Calculated properties

When MgCuP (P6$_3$mc, hexagonal) is calculated with DFT-LDA, the ΔH$_f$ is -0.4 eV atom⁻¹.